TiCoNiZn (F-43m), (110) slab, 10.2 Å thin film
functional: OFR2
work function: 4.46 eV

Ti4Fe3RuAl8 (P-43m)
functional: ωB97X
remark: doubtful: it includes the strain energy of another functional's geometry
enthalpy of mixing ΔH_mix from the F-43m end members TiRuAl2 and TiFeAl2: 2.288 meV/atom

MnFeCo2 (I-4m2), neutral point defect Va_Mn, 32-atom host supercell
functional: HSE06
remark: doubtful: the run may have ended in a false, metastable or unconverged electronic or spin state
density of states N(E) averaged over approximately E_F ± 0.4 eV: 0.265 states/eV per atom
spin polarization near E_F: -31.87 %
total magnetization of the cell: 75.16 μB

V3Mo2Al (P4/mmm)
functional: r2SCAN
volume per atom: 14.3 Å^3/atom